[r²SCAN+rVV10] Ag₃Sn(100) [Pmmn] on a Sr₃P₂O₈(0001) [R3̄m] substrate (remark: this method failed a lab check: work of separation): work of separation = 0.419 J/m²
[r²SCAN+rVV10] ZnS(110) [F4̄3m] on a Sb₂Te₂Se(0001) [R3̄m] substrate: work of separation = 0.264 J/m², shortest distance across = 3.49 Å, interface dipole = 0.243 eV
[r²SCAN+rVV10] NbSe₂(0001) [P6₃/mmc] on a Bi₂Te₃(0001) [R3̄m] substrate (remark: this method failed a lab check: work of separation): work of separation = 0.318 J/m²
[r²SCAN+rVV10] In(001) [I4/mmm] on a Co₂B(101) [I4/mcm] substrate: work of separation = 2.51 J/m², shortest distance across = 2.41 Å, contact potential = -0.535 eV
[r²SCAN+rVV10] Ti-ended Ti₂AlN(0001)/Tl(0001) interface: work of separation = 2.34 J/m², work of adhesion (at most twice the metal's surface energy) = 0.938 J/m², contact angle = 0 degrees, spacing = 2.43 Å
[r²SCAN+rVV10] Au(100) [Fm3̄m] on a BAsO₄(100) [I4̄] substrate (remark: this method failed a lab check: work of separation): work of separation = 0.330 J/m²
[r²SCAN+rVV10] GeO₂(100) [P4₂/mnm] on a CsH(100) [Fm3̄m] substrate: work of separation = 0.415 J/m², shortest distance across = 3.07 Å, interface dipole = 2.37 eV
[r²SCAN+rVV10] NaF(100) [Fm3̄m] on a CaSe(100) [Fm3̄m] substrate: work of separation = 0.355 J/m², shortest distance across = 2.46 Å, interface dipole = -1.43 eV
[r²SCAN+rVV10] Al₅C₃N(0001) [P6₃/mmc] on a GeSe(100) [Pnma] substrate: work of separation = 0.572 J/m², shortest distance across = 2.79 Å, interface dipole = -0.0563 eV
[r²SCAN+rVV10] V(111) [Im3̄m] on a SnS₂(0001) [P3̄m1] substrate (remark: this method failed a lab check: work of separation): work of separation = 4.52 J/m²
[r²SCAN+rVV10] Mg₂GeO₄(110) [Fd3̄m] on a BaZrO₃(110) [Pm3̄m] substrate: work of separation = 3.21 J/m², shortest distance across = 1.77 Å, interface dipole = 1.40 eV
[r²SCAN+rVV10] GeS(001) [Pnma] on a TiNiSn(110) [F4̄3m] substrate: work of separation = 1.62 J/m², shortest distance across = 2.17 Å, interface dipole = 0.141 eV
[r²SCAN+rVV10] LaP(100) [Fm3̄m] on a Hf₂N₂S(0001) [P3̄m1] substrate: work of separation = 1.07 J/m², shortest distance across = 2.57 Å, interface dipole = -1.19 eV
[r²SCAN+rVV10] I4/mmm In(001) on P63mc AlN(11-20) (remark: this method failed a lab check: work of separation): work of separation = 1.05 J/m²
[r²SCAN+rVV10] LaSe(100) [Fm3̄m] on a Ba₂OTe(001) [P4/nmm] substrate (remark: this method failed a lab check: work of separation): work of separation = 0.459 J/m²
[r²SCAN+rVV10] ZrGeO₄(001) [I4₁/a] on a ScAlN₂(010) [Pmc2₁] [wurtzite (10-10)] substrate: work of separation = 1.74 J/m², shortest distance across = 2.05 Å, interface dipole = 1.67 eV
[r²SCAN+rVV10] F-43m SiC(111)A on P63/mmc Sc2O2S(0001), fit 2: work of separation = 3.93 J/m², shortest distance across = 1.71 Å, interface dipole = -0.0204 eV
[r²SCAN+rVV10] NiMnSb(100) [F4̄3m] on an InN(112̄0) [P6₃mc] substrate, lattice match 3 (remark: this method failed a lab check: work of separation): work of separation = 2.42 J/m²
[r²SCAN+rVV10] Pbcn AlTaO4(001) on P63mc MgTe(10-10): work of separation = 0.544 J/m², shortest distance across = 1.99 Å, interface dipole = -0.977 eV
[r²SCAN+rVV10] MgS(100) [Fm3̄m] on a GdNbO₄(110) [C2/c] substrate, lattice match 2: work of separation = 0.760 J/m², shortest distance across = 2.04 Å, interface dipole = 1.34 eV
[r²SCAN+rVV10] B₆As(011̄2) [R3̄m] on a MoTe₂(0001) [P6₃/mmc] substrate, lattice match 2: work of separation = 0.455 J/m², shortest distance across = 2.43 Å, interface dipole = 0.0105 eV
[r²SCAN+rVV10] ScAl₃(110) [Pm3̄m] on a ZnSe(110) [F4̄3m] substrate (remark: this method failed a lab check: work of separation): work of separation = 1.53 J/m²
[r²SCAN+rVV10] VNi₃(101) [I4/mmm] on a NaMgAs(101) [P4/nmm] substrate, lattice match 3 (remark: this method failed a lab check: work of separation): work of separation = 1.99 J/m²
[r²SCAN+rVV10] SmSF(001) [P4/nmm] on a MoS₂(0001) [P6₃/mmc] substrate: work of separation = 0.298 J/m², shortest distance across = 3.48 Å, interface dipole = -0.0984 eV